DFT results

HSE06 predicts that Si on La's site next to interstitial O in hexagonal La2O3 (P-3m1) (charge +2, spin 1/2, about Cs symmetry, nucleus: La with 7 O at 2.33 to 2.69 Å, 3.55 Å from the atom with the most spin) (remark: the isotropic part lacks core polarization) has a smallest-magnitude principal value of the ¹³⁹La hyperfine tensor of 12.7 MHz, a middle eigenvalue of the ¹³⁹La hyperfine interaction tensor (ordered by absolute value) of 12.8 MHz and a largest-magnitude principal value of the HFC tensor A(¹³⁹La) of 45.4 MHz.